Formula & Case & Method & Remark & Binding energy of the two layers [J/m²] \\
\hline
In2SeS & sheet, two layers, parallel, S over Se & PBEsol+D3(BJ) & - & 0.307 \\
SnS$_{2}$ & 2D sheet, two layers, parallel, S over a deeper S & PBE+D3(BJ) & - & 0.305 \\
MoTe2 & sheet, two layers, turned 180°, Te over Mo & rev-vdW-DF2 & doubtful & 0.377 \\
WSeTe & sheet, two layers, parallel, Se over a hollow & PBE+D3(BJ) & - & 0.568 \\
Sb2SeTe2 & sheet, two layers, parallel, Se over Te & SevenNet-l3i5+D3(BJ) (machine-learned potential) & - & 0.211 \\
Sb$_{2}$Se$_{3}$ & 2D sheet, two layers, turned 180°, Se over a deeper Se & optB88-vdW & - & 0.365 \\
Bi$_{2}$S$_{3}$ & 2D sheet, two layers, parallel, S over S & PET-MAD-S 1.6+D3(BJ) (machine-learned potential) & - & 0.156 \\
MoSe$_{2}$ & 2D sheet, two layers, turned 180°, Se over Se & PBE+D2 & - & 0.229 \\
SbGaSe$_{2}$S & 2D sheet, two layers, parallel, Se over S & PET-MAD-S 1.6+D3(BJ) (machine-learned potential) & - & 0.214 \\
MoSeTe & 2D sheet, two layers, turned 180°, Te over Mo & PBE+D3(BJ) & - & 0.573 \\
InSe & sheet, two layers, parallel, Se over a hollow & r2SCAN+rVV10 & - & 0.232 \\
ScSbSeTe$_{2}$ & 2D sheet, two layers, parallel, Se over Sc & PET-OMAD-S+D3(BJ) (machine-learned potential) & - & 0.631 \\
C & 2D sheet, two layers, parallel, C over a hollow & rev-vdW-DF2 & - & 0.357 \\
Bi$_{2}$SeTe$_{2}$ & 2D sheet, two layers, turned 180°, Te over Te & PBE+D3(BJ) & - & 0.404 \\
GeBi$_{2}$SeTe$_{3}$ & 2D sheet, two layers, parallel, Se over Bi & HSE03 & doubtful: it includes the strain energy of another functional's geometry & -0.018 \\
ZrAsBr & sheet, two layers, turned 180°, As over As & LDA & - & 0.152 \\
CdI$_{2}$ & 2D sheet, two layers, parallel, I over a deeper I & PBE+D3(BJ) & - & 0.214 \\
Sb2SSeTe & isolated sheet, parallel-stacked bilayer, Te on top of Sb & PET-OMAD-S+D3(BJ) (machine-learned potential) & - & 0.640 \\
Sb$_{2}$Se$_{2}$Te & 2D sheet, two layers, turned 180°, Se over Te & SevenNet-l3i5+D3(BJ) (machine-learned potential) & - & 0.213 \\
WS$_{2}$ & 2D sheet, two layers, turned 180°, S over W & PBE+D3(BJ) & - & 0.529 \\
BiSbSeTe$_{2}$ & 2D sheet, two layers, parallel, Te over Sb & SevenNet-l3i5+D3(BJ) (machine-learned potential) & - & 0.348 \\
GaSe & 2D sheet, two layers, turned 180°, Se over Ga & PET-OMat-S+D3(BJ) (machine-learned potential) & - & 0.283 \\
WSSe & sheet, two layers, turned 180°, Se over W & PET-OMat-S+D3(BJ) (machine-learned potential) & - & 0.549 \\
Zn$_{2}$PBr & 2D sheet, two layers, parallel, Br over Zn & PBE+D3(BJ) & - & 0.287 \\